Calculated properties

Q: What does optB86b-vdW give for Ti2GaN in P63/mmc?
A: The elastic stiffness coefficient c33 is 288 GPa, the elastic stiffness coefficient c44 is 126 GPa and the elastic stiffness coefficient c66 is 114 GPa.

Task: estimate the revTPSS result for chalcopyrite copper aluminium disulphide.
Answer: elastic stiffness coefficient c33 116 GPa, elastic stiffness coefficient c44 44.8 GPa and elastic stiffness coefficient c66 44.8 GPa

Q: What does B3LYP give for CoP3 in Im-3?
A: The elastic stiffness coefficient c33 is 310 GPa, the elastic stiffness coefficient c44 is 120 GPa and the elastic stiffness coefficient c66 is 120 GPa.

Q: What does PBE+D3 give for europous fluoride in Fm-3m?
A: The elastic stiffness coefficient c33 is 114 GPa, the elastic stiffness coefficient c44 is 27.4 GPa and the elastic stiffness coefficient c66 is 27.4 GPa.
Experimentally, EuF2 (Fm-3m) has a C44 of 29.91 GPa (single crystal).

Q: What does HSE06 hybrid DFT give for lithium fluoride in Fm-3m?
A: The elastic stiffness coefficient c33 is 123 GPa, the elastic stiffness coefficient c44 is 66.2 GPa and the elastic stiffness coefficient c66 is 66.2 GPa.
Experimentally, it has a C44 of 63.6 GPa (single crystal, 298 K, adiabatic).

Task: estimate the vdW-DF2 result for diaspore (aluminum oxide hydroxide) in Pnma.
Answer: elastic stiffness coefficient c33 216 GPa, elastic stiffness coefficient c44 87.4 GPa and elastic stiffness coefficient c66 107 GPa

Task: estimate the BLYP result for wurtzite gallium mononitride.
Answer: elastic stiffness coefficient c33 339 GPa, elastic stiffness coefficient c44 90.3 GPa and elastic stiffness coefficient c66 107 GPa
As measured, it has a C33 of 379 GPa (wurtzite), a C44 of 101 GPa (wurtzite) and a C66 of 123 GPa.

Task: estimate the LAK result for KPb2Cl5 in P21/c.
Answer: elastic stiffness coefficient c33 40.3 GPa, elastic stiffness coefficient c44 12.5 GPa and elastic stiffness coefficient c66 14.5 GPa

Task: estimate the SCAN result for cubic aluminium antimonide.
Answer: elastic stiffness coefficient c33 86.3 GPa, elastic stiffness coefficient c44 41.7 GPa and elastic stiffness coefficient c66 41.7 GPa
In the lab, it shows a C44 of 40.76 GPa (single crystal, 298 K).

Q: What does B3LYP give for chalcopyrite-type zinc germanium diphosphide?
A: The elastic stiffness coefficient c33 is 123 GPa, the elastic stiffness coefficient c44 is 66.6 GPa and the elastic stiffness coefficient c66 is 64.7 GPa.

Task: estimate the SCAN result for YAG (yttrium aluminium garnet) in Ia-3d.
Answer: elastic stiffness coefficient c33 340 GPa, elastic stiffness coefficient c44 115 GPa and elastic stiffness coefficient c66 115 GPa
When Y3Al5O12 (Ia-3d) is measured, the C44 is 114 GPa (garnet, single crystal).

Q: What does DFT (PBEsol) give for half-Heusler zirconium nickel stannide?
A: The elastic stiffness coefficient c33 is 259 GPa, the elastic stiffness coefficient c44 is 72.4 GPa and the elastic stiffness coefficient c66 is 72.4 GPa.

Q: What does r2SCANh give for L12 LiAl3?
A: The elastic stiffness coefficient c33 is 152 GPa, the elastic stiffness coefficient c44 is 41.4 GPa and the elastic stiffness coefficient c66 is 41.4 GPa.

Task: estimate the rev-vdW-DF2 result for scheelite lithium gadolinium tetrafluoride.
Answer: elastic stiffness coefficient c33 151 GPa, elastic stiffness coefficient c44 36.2 GPa and elastic stiffness coefficient c66 24.2 GPa

Task: estimate the optB88-vdW result for skutterudite rhodium triarsenide.
Answer: elastic stiffness coefficient c33 220 GPa, elastic stiffness coefficient c44 68.8 GPa and elastic stiffness coefficient c66 68.8 GPa

Task: estimate the DFT-LDA result for dhcp lanthanum metal in P63/mmc.
Answer: elastic stiffness coefficient c33 69.3 GPa, elastic stiffness coefficient c44 17.2 GPa and elastic stiffness coefficient c66 19.8 GPa